First-principles data

- alpha-aluminium oxide, Fe in an interstitial position, charge +3, spin 1/2, about Ci symmetry, nucleus: O with 4 Al at 1.85 to 1.97 Å, 3.27 Å from the atom with the most spin, mean of 2 alike: DD-PBE0 on HSE06 geometries Fermi contact hyperfine coupling a_iso of ¹⁷O -1.01 MHz, uniaxial hyperfine constant b of the oxygen-17 nucleus (A∥ = a + 2b) -0.40 MHz, electric quadrupole interaction constant eQV_zz/h of O-17 2.54 MHz, Voronoi spin population of the atom 0.000 electrons
- α-quartz silicon dioxide (space group P3221), pair made of a Ge dopant on a Si site and H in an interstitial position, charge 0, spin 1/2, about C1 symmetry, nucleus: O with 2 Si at 1.61 to 1.62 Å, 2.79 Å from the atom with the most spin: r2SCAN on HSE06 geometries (remark: this charge is never the stable one; in a test radical the isotropic part was over 25% off the all-electron value) Fermi contact hyperfine coupling a_iso of ¹⁷O -69.0 MHz, uniaxial hyperfine constant b of the oxygen-17 nucleus (A∥ = a + 2b) -9.86 MHz
- bixbyite In2O3 (space group Ia-3), Mg on In's site next to a vacancy of In, charge -1, spin 1/2, on the In site with 6 O at a mean 2.18 Å and the In site with 6 O at a mean 2.19 Å, about C1 symmetry, nucleus: O with 1 O at 1.31 Å and 1 In at 2.47 Å, with the most spin: PBEsol on HSE06 geometries Fermi contact hyperfine coupling a_iso of ¹⁷O -23.7 MHz, uniaxial hyperfine constant b of the oxygen-17 nucleus (A∥ = a + 2b) -80.5 MHz, Voronoi spin population of the atom 0.479 electrons
- rutile TiO2 (space group P42/mnm), Al on Ti's site, charge +1, spin 1, about Cs symmetry, nucleus: O with 2 Ti at 1.87 to 2.06 Å and 1 Al at 1.92 Å, 2.66 Å from the atom with the most spin: DD-PBE0 on HSE06 geometries Fermi contact hyperfine coupling a_iso of ¹⁷O -5.90 MHz, uniaxial hyperfine constant b of the oxygen-17 nucleus (A∥ = a + 2b) 3.16 MHz, electric quadrupole interaction constant eQV_zz/h of O-17 -1.96 MHz, Voronoi spin population of the atom 0.071 electrons
- β-Ga2O3 (space group C2/m), interstitial O, charge +1, spin 1/2, about C1 symmetry, nucleus: O with 1 O at 1.31 Å and 1 Ga at 2.00 Å, part of the defect and with the most spin: PBEsol on HSE06 geometries Fermi contact hyperfine coupling a_iso of ¹⁷O -24.0 MHz, uniaxial hyperfine constant b of the oxygen-17 nucleus (A∥ = a + 2b) -78.1 MHz, electric quadrupole interaction constant eQV_zz/h of O-17 13.1 MHz, Voronoi spin population of the atom 0.445 electrons
- m-zirconium oxide, Fe dopant on a Zr site, charge +2, spin 3, about C1 symmetry, nucleus: O with 3 Zr at 2.15 to 2.24 Å, 2.94 Å from the atom with the most spin: r2SCAN on HSE06 geometries (remark: in a test radical the isotropic part was over 25% off the all-electron value) Fermi contact hyperfine coupling a_iso of ¹⁷O -14.9 MHz, uniaxial hyperfine constant b of the oxygen-17 nucleus (A∥ = a + 2b) -18.5 MHz
- InGaZnO4 (IGZO) (space group P2/m), pair made of a N dopant on an O site and a Sn dopant on a Ga site, Ga and Zn ordered in rows, charge +1, spin 1/2, on the O site with 2 Ga and 2 Zn at a mean 2.03 Å, about C1 symmetry, nucleus: O with 1 Zn at 1.99 Å and 3 In at 2.16 to 2.17 Å, 2.89 Å from the atom with the most spin: HSE Fermi contact hyperfine coupling a_iso of ¹⁷O -9.59 MHz, uniaxial hyperfine constant b of the oxygen-17 nucleus (A∥ = a + 2b) -5.39 MHz, electric quadrupole interaction constant eQV_zz/h of O-17 0.45 MHz, quadrupolar asymmetry parameter η_Q 0.79, Voronoi spin population of the atom 0.029 electrons, s-orbital spin population in the atom's PAW sphere 0.001 electrons
- monoclinic hafnium dioxide, pair made of a N dopant on an O site and a Si dopant on a Hf site, charge 0, spin 1/2, on the O site with 4 Hf at a mean 2.20 Å, about C1 symmetry, nucleus: O with 3 Hf at 2.04 to 2.12 Å, 3.16 Å from the atom with the most spin: r2SCAN on HSE06 geometries (remark: this charge is never the stable one; in a test radical the isotropic part was over 25% off the all-electron value) Fermi contact hyperfine coupling a_iso of ¹⁷O -3.64 MHz, uniaxial hyperfine constant b of the oxygen-17 nucleus (A∥ = a + 2b) -2.62 MHz
- C (carbon) (space group Fd-3m), O substitutional, charge -1, spin 1/2, about Cs symmetry, nucleus: O with 2 C at 1.39 Å, part of the defect, 2.03 Å from the atom with the most spin: PBEsol on HSE06 geometries Fermi contact hyperfine coupling a_iso of ¹⁷O -7.86 MHz, uniaxial hyperfine constant b of the oxygen-17 nucleus (A∥ = a + 2b) -13.7 MHz, electric quadrupole interaction constant eQV_zz/h of O-17 -11.7 MHz, Voronoi spin population of the atom 0.092 electrons
- ordered Hf0.5Zr0.5O2 (space group Pc), Al dopant on a Hf site, polar orthorhombic phase, Hf and Zr in alternate (001) planes, charge 0, spin 1/2, about C1 symmetry, nucleus: O with 2 Hf at 2.01 to 2.23 Å and 1 Zr at 2.17 Å, 2.67 Å from the atom with the most spin: DD-PBE0 on HSE06 geometries (remark: a lower, rearranged state exists) Fermi contact hyperfine coupling a_iso of ¹⁷O -10.7 MHz, uniaxial hyperfine constant b of the oxygen-17 nucleus (A∥ = a + 2b) -10.4 MHz, electric quadrupole interaction constant eQV_zz/h of O-17 1.72 MHz, Voronoi spin population of the atom 0.059 electrons
- wurtzite zinc(II) oxide, Ag dopant on a Zn site, charge 0, spin 1/2, about C3v symmetry, nucleus: O with 4 Zn at 1.98 to 2.00 Å, 3.17 Å from the atom with the most spin: PBEsol on HSE06 geometries Fermi contact hyperfine coupling a_iso of ¹⁷O -5.16 MHz, uniaxial hyperfine constant b of the oxygen-17 nucleus (A∥ = a + 2b) -0.19 MHz, electric quadrupole interaction constant eQV_zz/h of O-17 0.23 MHz, Voronoi spin population of the atom 0.005 electrons
- zircon-type hafnium orthosilicate, pair made of a N dopant on an O site and a vacant O site, charge +2, spin 1/2, about Cs symmetry, nucleus: O with 1 Si at 1.63 Å and 2 Hf at 2.12 to 2.30 Å, 2.71 Å from the atom with the most spin, mean of 2 alike: r2SCAN on HSE06 geometries (remark: in a test radical the isotropic part was over 25% off the all-electron value) Fermi contact hyperfine coupling a_iso of ¹⁷O -14.2 MHz, uniaxial hyperfine constant b of the oxygen-17 nucleus (A∥ = a + 2b) -6.00 MHz
- Si2N2O (disilicon dinitride oxide) (space group Cmc21), pair made of a P dopant on a Si site and H in an interstitial position, charge -1, spin 1/2, about C1 symmetry, nucleus: O with 1 P at 1.63 Å and 1 Si at 1.64 Å, 1.63 Å from the atom with the most spin: PBEsol on HSE06 geometries (remark: this charge is never the stable one) Fermi contact hyperfine coupling a_iso of ¹⁷O -3.11 MHz, uniaxial hyperfine constant b of the oxygen-17 nucleus (A∥ = a + 2b) -9.25 MHz, electric quadrupole interaction constant eQV_zz/h of O-17 -4.93 MHz, Voronoi spin population of the atom 0.060 electrons
- rock-salt magnesia, pair made of a vacant Mg site and a vacant O site, charge +1, spin 1/2, about C4v symmetry, nucleus: O with 5 Mg at 2.14 to 2.24 Å, with the most spin: DD-PBE0 on HSE06 geometries Fermi contact hyperfine coupling a_iso of ¹⁷O -52.4 MHz, uniaxial hyperfine constant b of the oxygen-17 nucleus (A∥ = a + 2b) -126 MHz, electric quadrupole interaction constant eQV_zz/h of O-17 -16.0 MHz, Voronoi spin population of the atom 0.857 electrons